r²SCAN run on RuNiCeGe₂ (space group #129) finished: Bader partial charge averaged over Ce sites = 1.56 e, Bader partial charge averaged over Ni sites = -0.50 e, Bader partial charge averaged over Ru sites = -0.61 e, Bader partial charge averaged over Ge sites = -0.22 e
r²SCAN run on Pd₆FeHf (space group #123) finished: minimum iron–palladium bond distance d_min = 2.74 angstrom, Pd–Pd nearest-neighbor distance = 2.74 angstrom, minimum hafnium–palladium bond distance d_min = 2.78 angstrom
r²SCAN run on RuPdCa₂O₆ (space group #12) finished: resistivity × MFP, worst axis = 67.5 ×10⁻¹⁶ Ω m², transport spin polarization P_t = -99 %
r²SCAN run on Ba2MnPt4Ga3 (space group P-4m2) finished: largest sphere-integrated spin magnetic moment = 4.12 μ_B
r²SCAN+rVV10 shifted to the HSE06 gap run on BaCs₂I₄ (space group #12) finished: direct-transition absorption onset at α = 1 × 10⁴ cm⁻¹ = 4.90 eV, calculated E_onset − E_g = 0.64 eV, direct-transition absorption onset at α = 10 × 10⁴ cm⁻¹ = 5.33 eV, linear absorption coefficient (direct transitions, 589 nm) = 0.00 per μm, photovoltaic efficiency limit of a 0.5 μm film from direct optical transitions = 0.0 %
r²SCAN run on SnAl₅Ca₂Sr₃ (space group #187) finished: interband imaginary permittivity ε″ at 3 eV = 12, interband imaginary permittivity ε″ at 5 eV = 4.9
r²SCAN+rVV10 run on UAgRbSe₃ (space group #63) finished: Bader partial charge averaged over Rb sites = 0.81 e, Bader partial charge averaged over Ag sites = 0.16 e, Bader partial charge averaged over U sites = 1.97 e, Bader partial charge averaged over Se sites = -0.98 e
r²SCAN+rVV10 run on SnSb₂Se₅ (space group #1) finished: elastic constant C45 = -0.5 GPa, elastic constant C46 = -0.2 GPa, elastic constant C56 = -0.8 GPa
r²SCAN run on RhFe₃ (space group #123) finished: reflectivity for light of wavelength 450 nm = 53 %, reflectivity for light of wavelength 550 nm = 59 %, reflectivity for light of wavelength 633 nm = 58 %, reflectivity for light of wavelength 650 nm = 58 %
r²SCAN run on Ti3W (space group P21/m) (remark: metallic, and in good metals electrons carry most of the heat) finished: Pugh's ratio B/G = 2.91, longitudinal sound velocity v_L = 4.98 km s⁻¹, transverse elastic wave velocity v_t = 2.41 km s⁻¹, mean sound speed = 2.71 km s⁻¹, Debye temperature = 315 K, minimum lattice contribution to the thermal conductivity = 0.83 W m⁻¹ K⁻¹
r²SCAN run on GaIn (space group #12) finished: enthalpy of formation = 0.06 eV atom⁻¹
r²SCAN run on Pr₂CBr (space group #194) finished: Pr-5d N(E_F) per eV per Pr atom = 0.73, C-2p N(E_F) per eV per C atom = 0.055, Br-4p N(E_F) per eV per Br atom = 0.025